DFT (LDA) gives Ba₂TiRuO₆ (space group P4/mmm) (-1% equibiaxial strain in (001)) (remark: doubtful) a largest on-site spin moment of 0.000 μ_B.